Compound	Symmetry	Theory	Result
tetragonal CsIn4Br5	No. 139	r2SCAN+rVV10	mean atomic volume 38 Å³/atom
tetragonal CoPd8	No. 139	r2SCAN	number of electrons in occupied 3d states per Co atom 7.5; occupied Co 3d band center relative to the Fermi level -2.74 eV; number of electrons in occupied 4d states per Pd atom 9.3; occupied Pd 4d band center relative to the Fermi level -2.66 eV
monoclinic HfZr5N6	No. 12	r2SCAN	interband contribution to ε_2 at 0.5 eV 37; interband contribution to ε_2 at 0.75 eV 9.8; interband contribution to ε_2 at 1 eV 4.0; interband contribution to ε_2 at 1.25 eV 2.1; interband contribution to ε_2 at 1.5 eV 1.3; interband contribution to ε_2 at 2 eV 0.72
Nb2V3Al	P63/mmc	r2SCAN	heat of formation -0.2 eV atom⁻¹